Q: What does r²SCAN give for wurtzite AlN with La on 16.7% of the cation sites, with the dopants filling adjacent basal planes in turn (stress-free, Al40La8N48 cell, single domain) (remark: not checked against measurements)?
A: The stiffness matrix element C11 is 285 GPa, the stiffness matrix element C12 is 116 GPa, the stiffness matrix element C13 is 101 GPa, the stiffness matrix element C33 is 278 GPa and the stiffness matrix element C44 is 19 GPa.

Task: estimate the PBEsol on HSE06 geometries result for an As vacancy defect in zinc-blende gallium arsenide (charge 0, spin 1/2, about Cs symmetry, nucleus: Ga with 3 As at 2.48 to 2.49 Å, with the most spin) (remark: this charge is never the stable one).
Answer: atomic spin population (Voronoi partitioning) 0.333 electrons

Task: estimate the TASK on r2SCAN geometries result for the CTB on (111) in ZnSe (zinc selenide) (space group F4̄3m) (rotational twin, 3% out-of-plane tensile strain, constant-stress energetics (work against the stress included), periodic array with 34 Å spacing) (remark: not checked against measurements; a shift away from the gap comes only from the repetition).
Answer: theoretical band-gap shrinkage -0.004 eV, ΔEv relative to the perfect crystal 0.003 eV and CBM shift relative to the perfect crystal 0.006 eV

Q: What does transition-state theory on optB88-vdW//r2SCAN+rVV10 give for bis(diethylamino)silane adsorbed on a full inhibitor layer of aniline (bound by aniline → C6H6N* + ½ H2; 2.0 per nm²) on bare W(110) slab (slab cell with a surface area of 1.48 nm²) (remark: not checked against measurements; with estimated vibrations)?
A: The kB T² d ln k_des/dT for molecular desorption at 250 °C is 1.79 eV, the log10 of the molecular desorption rate constant in s⁻¹ at 150 °C is -0.8, the log10 of the molecular desorption rate constant in s⁻¹ at 250 °C is 3.2 and the log10 of the molecular desorption rate constant in s⁻¹ at 350 °C is 6.0.

Task: estimate the LAK + Landauer transport result for the fcc Rh(111)/H (12.4 atoms/nm²)/fcc Rh(111) interface (bottom layer named first, in-plane close-packed rows parallel, upper lead aligned with lower lead) (remark: the same calculation in r2SCAN missed its lab check on sharp joins of pure metals; an idealized interface).
Answer: resistance–area product (RA) 0.101 fΩ m², average electron reflection coefficient 18.2 % and Landauer conductance per unit area 1.812 ×10¹⁵ S/m²

Q: What does transition-state theory on r2SCAN+rVV10 give for one Kr atom in amorphous AlN (at one cell's bottleneck, centred 0.85 Å from the nearest atom of the undisturbed glass, closest contact Kr to N 2.60 Å) (remark: not checked against measurements; a learned potential made the glass; bonds of the glass change; the gas only turns or shifts at the saddle; a lower path may be missing; uncertain by an order of magnitude or more; a real film may be far more permeable)?
A: The log₁₀ gas permeability in mol·m/(m²·s·Pa), that cell, dilute limit, 25 °C is -167.7, the log₁₀ gas permeability in mol·m/(m²·s·Pa), that cell, dilute limit, 200 °C is -111.1 and the log₁₀ gas permeability in mol·m/(m²·s·Pa), that cell, dilute limit, 400 °C is -82.4.

Q: What does RPBE//r2SCAN+rVV10 give for the reaction MoO2Cl2 → MoOCl2* + O* (dissociative adsorption) on bare Ru(0001) (1.01 nm² cell) (remark: r2SCAN+rVV10 missed its lab check on barriers; a higher saddle may lie on the way; other bonds change too; the saddle covers only a later part of the step; the saddle may be that of another motion)?
A: The backward reaction barrier is 0.55 eV.

Task: estimate the scalar-relativistic PBE0 result for an isolated system of one neutral lithium atom and one neutral zirconium atom (lowest potential curve found, separated-atom asymptote set to zero) (remark: not checked against measurements).
Answer: interaction energy ΔE_int at 2.4 Å -0.620 eV

Task: estimate the r2SCAN+rVV10 result for tetragonal (P42/nmc) HfO2 with Sc on 6.25% of the cation sites and compensating vacancies on 1.56% of the O sites (clamped to the polar phase's (111) plane at -2% biaxial strain, in its own lowest orientation, one quasi-random Hf30Sc2O63 cell) (remark: the tetragonal cell is distorted, and is tetragonal only on average).
Answer: average Bader charge per Sc atom 2.13 e, average Bader charge per Hf atom 2.73 e and average Bader charge per O atom -1.37 e

Q: What does DD-RSH-CAM give for a F dopant on a Ge site in zinc-blende Ge₀.₅Si₀.₅ (remark: unreliable, as a larger cell changes the relaxation energy greatly)?
A: The average phonon energy ⟨ħω⟩ for electron trapping at a defect of charge 0 is 17 meV.

Q: What does ωB97X-D3(BJ) give for the reaction Nb(CH₃O)₅(g) + SiH₄(g) → Nb(CH₃O)₄(SiH₃)(g) + CH₃OH(g)?
A: The entropy of reaction at 298 K and 1 bar is 32.4 J/(mol K) and the ZPE correction to ΔH_rxn is 7.6 kJ/mol.

Q: What does r2SCAN+rVV10 give for anatase TiO₂ with 2 Ti replaced by Te in a supercell of 8 formula units (one special quasirandom structure, stress-free, space group P1̄) (remark: not checked against measurements)?
A: The min(a, b, c) is 3.773 Å, the median of the lattice constants a, b and c is 3.864 Å, the largest lattice constant is 10.745 Å, the unit-cell volume per formula unit (V/Z) is 38.68 Å^3 and the largest atomic shift from an ideal position is 0.86 Å.

Task: estimate the HSE06+rVV10 on r2SCAN+rVV10 geometries result for lone molybdenum adatom on suspended monolayer graphene with a subnanometre pore of one missing C6 ring, its 6 rim atoms replaced by oxygen (remark: not checked against measurements).
Answer: activation energy for penetration of the sheet from the site where it lands 0.13 eV and through-sheet diffusion barrier from the deepest site 1.55 eV

Q: What does r²SCAN give for an O atom (bonded to 1 In, 1 Ga and 1 Zn; 3.26 Å from the defect) at an O vacancy (charge +2; the missing O was bonded to 1 In, 1 Ga and 1 Zn; nearest metals Zn at 2.4 Å, In at 2.5 Å, Ga at 2.7 Å, Zn at 3.0 Å and In at 3.2 Å) in amorphous InGaZnO4 of low density (5.53 g/cm³) (remark: such values missed their lab check; a learned potential made the glass)?
A: The nuclear quadrupole coupling constant C_Q of ¹⁷O is 5.63 MHz and the EFG asymmetry parameter η is 0.66.

Task: estimate the r2SCAN on HSE06 geometries result for a F dopant on an O site neighboring an O vacancy defect in corundum (alumina) (charge 0, spin 1/2, about C1 symmetry, nucleus: O with 4 Al at 1.85 to 2.02 Å, 3.05 Å from the atom with the most spin).
Answer: ¹⁷O quadrupolar coupling constant CQ 2.44 MHz and atomic spin population (Voronoi partitioning) 0.038 electrons

Task: estimate the r2SCAN+rVV10//rev-vdW-DF2 result for HI on Al-terminated Al₃Ta(110) (remark: the same calculation in rev-vdW-DF2 missed its lab check; some starts fell apart, so it may be short-lived).
Answer: adsorption energy, with more negative values meaning stronger binding -0.31 eV

Q: What does r2SCAN+rVV10 give for MeOH adsorbed on Si(100)-(2×1), with one Cl on each dimer atom (coverage 0.85 × 10¹⁴ cm⁻², molecular state)?
A: The shortest non-bonded adsorbate H to surface Cl distance is 2.79 Å, the largest-magnitude change in O-H bond length on adsorption (signed) is 0.002 Å, the largest-magnitude change in C-H bond length on adsorption (signed) is 0.001 Å and the largest-magnitude change in C-O bond length on adsorption (signed) is 0.000 Å.

Q: What does TASK give for extra O atom at an interstitial site near the amorphous HfO₂/amorphous InGaZn₄O₇ interface (host a-HfO₂, depth from interface 1: 1.2 Å, bonded neighbors: 2 O at q = +2, 2 Hf and 1 Zn at q = -2) (remark: one site in one model; the glass itself may hold the carrier; includes a wider rearrangement of the stack; the defect moves or rebonds away from this site; the same calculation in HSE06 missed its lab check)?
A: The (0/-2) charge transition level above the VBM of amorphous InGaZn₄O₇ is 0.90 eV.

Task: estimate the r2SCAN + a Boltzmann size-effect model result for Li5Ni3N3 (space group P-62m) ((10-11) top surface, current along [-12-10], single crystal with fully diffuse surfaces) (remark: not checked against measurements; its bulk resistivity comes from a calculation that missed its lab check).
Answer: electrical resistivity as a 5 nm thin film at 295 K 680 uOhm cm, electrical resistivity as a 10 nm thin film at 295 K 357 uOhm cm and electrical resistivity as a 20 nm thin film at 295 K 196 uOhm cm

Task: estimate the r2SCAN-D4//ωB97X-D3(BJ) result for gaseous CF (name: carbon monofluoride) (remark: this method's mean absolute error is over its lab check's limit).
Answer: adiabatic electron affinity Eea 0.70 eV

Q: What does rev-vdW-DF2 give for HBr on Br-precovered Mo(110) (6.2 Br/nm²) (lateral cell area: 1.12 nm²)?
A: The shortest Br–Mo bond length between adsorbate and surface is 2.77 Å and the d_Br–H of the adsorbed species is 1.49 Å.

Task: estimate the B2GP-PLYP-D3(BJ)//ωB97X-D3(BJ) result for gaseous ZrO2 (name: zirconium dioxide) (remark: not checked against measurements; spin-contaminated).
Answer: ionisation energy (vertical) 9.48 eV

Task: estimate the r2SCAN-D4/SMD//B3LYP-D4 with 12 explicit outer waters result for the conversion of [MoF(OH)₃(H₂O)₂] to [MoF₂(OH)₂(H₂O)₂] in water with uptake of HF and release of H₂O (remark: not checked against measurements, and ωB97M-V/SMD's mean absolute error on binding constants is 1.8 log units).
Answer: log10 equilibrium constant (25 °C) 3.1

Task: estimate the rev-vdW-DF2 result for an ordered monolayer of the thiol C12H10S (R-SH → RS* + ½ H2, R = biphenyl-4-yl) on unmodified gold (111) (4.58 × 10¹⁴ molecules/cm², 2 per cell) (remark: this kind of calculation missed its lab check; without the metal adatoms that real thiolates bind; without the herringbone reconstruction).
Answer: SAM thickness (uncoated surface's top atom to molecules' top atom, H atoms excluded) 9.7 Å